Simulation summary

[PET-MAD-S 1.6+D3(BJ) (machine-learned potential)] CsCa2NaCl6 in #146 (remark: without LO-TO splitting): highest optical phonon frequency at Γ = 278 cm-1
[DFT (PBEsol)] Ga3AuBa in #107 (remark: without LO-TO splitting): highest optical phonon frequency at Γ = 180 cm-1
[HSE06 hybrid DFT] Pb2BaN2 in #164, using the BaCd2N2 cell parameters (remark: without LO-TO splitting): highest optical phonon frequency at Γ = 465 cm-1
[MEAM (force field)] Cr3Si-type PtV3, -0.75% uniaxial strain parallel to [110] (remark: without LO-TO splitting): highest optical phonon frequency at Γ = 270 cm-1
[DFT (PBEsol)] SnFe5 in #65 (remark: without LO-TO splitting): highest optical phonon frequency at Γ = 316 cm-1
[DFT (PBEsol)] B8 magnesium telluride, +3% biaxial strain in (11-20), no Poisson relaxation (remark: without LO-TO splitting): highest optical phonon frequency at Γ = 285 cm-1
[PET-OMat-S (machine-learned potential)] ordered GaP0.6Sb0.4 in #160, (11-20) biaxial strain, ε = +3% (remark: without LO-TO splitting): highest optical phonon frequency at Γ = 326 cm-1
[r2SCAN meta-GGA] TaNb2SiC4 in P3m1 (remark: without LO-TO splitting): highest optical phonon frequency at Γ = 708 cm-1
[r2SCAN+D3(BJ)] CuC2N2Te2 in #2 (remark: without LO-TO splitting): highest optical phonon frequency at Γ = 2170 cm-1
[r2SCAN meta-GGA] ordered PbS0.4Se0.6 in #139 (remark: without LO-TO splitting): highest optical phonon frequency at Γ = 194 cm-1
[PET-OMAD-S (machine-learned potential)] BaHSI in #186 (remark: without LO-TO splitting): highest optical phonon frequency at Γ = 2590 cm-1
[r2SCAN meta-GGA] Al4Ga3InLa2 in #38, +1.6% uniaxial strain parallel to [001] (remark: without LO-TO splitting): highest optical phonon frequency at Γ = 283 cm-1
[DFT (PBEsol)] GaKH in #166 (remark: without LO-TO splitting): highest optical phonon frequency at Γ = 1264 cm-1
[HSE06 hybrid DFT] rock salt zirconium monosulfide (remark: without LO-TO splitting): highest optical phonon frequency at Γ = 254 cm-1
[BLYP] B4 magnesium selenide, (10-10) biaxial strain, ε = -1.5% (remark: without LO-TO splitting): highest optical phonon frequency at Γ = 290 cm-1
[MACE-MPA-0 (machine-learned potential)] Ag2B2SeTe3 in #5 (remark: without LO-TO splitting): highest optical phonon frequency at Γ = 436 cm-1